formula & space group & theory & largest spin moment on one atom [μB] \\
\hline
H2MnP2O7 & C2/c & r2SCAN & 4.367 \\